- NH2/NH-terminated amorphous Si3N4 (4.3 NH2/nm², 4.3 NH/nm²), reaction [C4H10N]H* + Hf(NMe2)4 → [C4H10N]Hf(NMe2)3* + HNMe2 (Hf(NMe2)4 = tetrakis(dimethylamido)hafnium) at a full inhibitor layer of butylamine (bound by BuNH2 → C4H11N*; 1.7 per nm²), supercell area 1.16 nm², p_gas = 10 Pa: transition-state theory on rev-vdW-DF2//r2SCAN+rVV10 (remark: not checked against measurements; an unconfirmed saddle; its edge-sharing tetrahedra may be unusually reactive; one patch of a glass that a learned potential made; other bonds change too; the slab has a lower form; with estimated vibrations) log10 of the rate constant of the reaction from the adsorbed state in s⁻¹ (250 °C) 6.3
- chlorinated m-HfO2(-111) with 9.2 Cl/nm², reaction Hf* + Cl* + HCOOH(g) → Hf(HCOO)* + HCl(g) at a top Hf atom (originally bonded to 4 O and 3 Cl), lateral cell area of 1.31 nm²: HSE06-D3(BJ)//r2SCAN+rVV10 (remark: not checked against measurements; a state may be metastable; includes the strain of a crowded layer; may include a rearrangement of the surface) reaction energy of the ligand's uptake -0.49 eV
- CO adsorbed on a bare Cu2O(111) slab, undissociated, 0.81 molecules/nm²: RPBE-D3//r2SCAN+rVV10 (remark: distant slab atoms move, so it may depend on the cell's size; the surface is metastable, as it has a lower form) adsorption energy (negative if bound) -1.38 eV
- amorphous InGaZnO_x (In/Ga/Zn molar ratio 1/4/1), Zn atom (bonded to 4 O and 1 H; to 4 O without the defect; 1.71 Å from the defect) at interstitial H (charge -1; as H on metal; nearest metals Ga at 1.5 Å, Zn at 1.7 Å, Ga at 2.9 Å, Ga at 3.3 Å and Ga at 3.4 Å): HSE06 on r2SCAN geometries (remark: such values missed their lab check; a learned potential made the glass; usually not the lowest form at this charge) quadrupole coupling C_Q of ⁶⁷Zn 7.7 MHz
- reaction N2* → 2 N* on Si-terminated HfSi(210) (axes b < c < a): RPBE//rev-vdW-DF2 activation barrier from the adsorbed reactant 1.26 eV, energy of the transition state relative to the gas-phase reactant 0.91 eV
- isolated slab with 2 metal-atom layers built from bulk antipolar Pbca Hf0.5Zr0.5O2 in the (001) orientation, hkl relative to a 10.0 Å × 5.2 Å × 5.1 Å cell, alternating Hf and Zr cation planes, unpassivated: r2SCAN+rVV10 (remark: not checked against measurements; the film left that phase as it relaxed, and what it became depends on the search; the k-mesh can miss a band edge) ionisation energy (face with the higher vacuum level) 7.78 eV, ionisation energy (face with the lower vacuum level) 7.13 eV, electron affinity (face with the higher vacuum level) 3.54 eV, electron affinity (face with the lower vacuum level) 2.89 eV, computed band gap (counting any surface states) 4.24 eV
- clean GaP(001)-2×4 with mixed dimers, reaction PH3(g) → PH2* + H* (dissociative adsorption; PH2 goes to the Ga atom and H to the P atom) at the two atoms of one dimer (bare Ga and bare P), 2.36 nm² cell: HSE06-D3(BJ)//r2SCAN+rVV10 (remark: not checked against measurements) adsorption energy before reaction (negative if bound) -0.77 eV, reaction energy (from the separated reactants to the product) -1.04 eV
- interstitial H in a stack of orthorhombic Hf0.5Zr0.5O2 between W(001) electrodes with 6.0 more O per nm², in the outermost atomic layer of the electrode at interface 1, areal density 7.5×10¹³ cm⁻²: r2SCAN (remark: one site in one model; only its sign was checked against measurements) shift of the electron barrier (positive if the effective work function rises) 0.00 eV
- amorphous Ga-Zn mixed oxide with a molar Ga-to-Zn ratio of 1:5, O atom (neighbours Ga at 1.85 Å (which has 4 O), Zn at 1.90 Å (3 O), Zn at 1.98 Å (4 O); 3.45 Å from the defect) at an O vacancy holding one H (charge 0; as H on metal; the missing O was bonded to 4 Zn; nearest metals Zn at 1.9 Å, Zn at 1.9 Å, Zn at 1.9 Å, Zn at 2.7 Å and Zn at 2.9 Å): LAK on r2SCAN geometries (remark: not checked against measurements; a learned potential made the glass; it may ionize in a larger cell; this form is never the stable one in HSE06) isotropic ¹⁷O hyperfine coupling -62.3 MHz, principal ¹⁷O hyperfine value (smallest in size) -50.3 MHz, principal ¹⁷O hyperfine value (middle in size) -50.5 MHz, principal ¹⁷O hyperfine value (largest in size) -86.2 MHz
- TaRuSi [Ima2, No. 46], r²SCAN geometry, c < a < b setting: r2SCAN + SOC ballistic conductance per area (across the (111) plane) 0.300 ×10¹⁵ S/m²
- 8-cation-layer free-standing (100) slab of C2/m θ-Al2O3, hkl relative to a 11.8 Å × 2.9 Å × 5.6 Å cell, unpassivated: one-shot HSE06 on r2SCAN+rVV10 orbitals and geometries (remark: not checked against measurements; the k-mesh can miss a band edge) ionisation energy (mean of both faces) 7.92 eV, electron affinity (mean of both faces) 1.78 eV, computed band gap (counting any surface states) 6.14 eV
- amorphous InGaZnO4 (cooled at 270 K/ps), Zn atom (bonded to 4 O; 2.55 Å from the defect) at an O vacancy holding two H (charge +2; as one H on metal and a hydroxyl; the missing O was bonded to 2 In, 1 Ga and 1 Zn; nearest metals Ga at 1.7 Å, Zn at 2.2 Å, In at 2.3 Å, In at 2.3 Å and In at 3.7 Å): r2SCAN (remark: not checked against measurements; a learned potential made the glass; without the cell's charged background, about 0.2 eV higher per unit of positive charge; with the core hole its sign may differ) initial-state Zn 1s binding-energy shift (relative to its element's mean in the defect-free film) 0.41 eV, initial-state Zn 1s binding-energy shift (relative to the same atom without the defect) 0.28 eV
- bixbyite Dy2O3, S substitutional on O: r2SCAN with HSE06 band edges (remark: an unsure finite-size correction; the host's gap may be too narrow; 4f levels left out) transition level above valence band (+6/+4) 0.85 eV, transition level below conduction band (+6/+4) 4.60 eV, transition level above valence band (+4/+2) 0.95 eV, transition level below conduction band (+4/+2) 4.50 eV
- Ru(PF3) adsorbed on Ru(0001) already carrying 9.8 O adatoms per square nanometre, simulation cell of 1.02 nm² in the surface plane: rev-vdW-DF2 net Bader charge on the adsorbate 0.71 e, work function change on adsorption -0.46 eV, highest harmonic wavenumber of the adsorbate 854 cm-1
- W2C [P-31m], dissolved Co, rich limits set by the pure elements or spontaneous vacancies, ignoring other compounds: optB86b-vdW on r2SCAN geometries (remark: not checked against measurements) equilibrium activation energy of diffusion as an interstitial, from its most stable site (W-rich) 3.75 eV, equilibrium activation energy of diffusion as an interstitial, from its most stable site (C-rich) 3.83 eV
- the aqueous cleavage of the Si-O bond of Si(CH3)3-OSi(OH)3 (a cluster model of a silylated oxide or low-k film) by NH2O⁻, 3 further explicit waters, etchant at 1 mol/L, associative path: LC-ωPBE-D3(BJ)/SMD//B3LYP-D4 (remark: this method missed its lab check; the change with temperature is unreliable) log10 of the Eyring rate per bond in s⁻¹ (80 °C, 1 mol/L of etchant) -1.3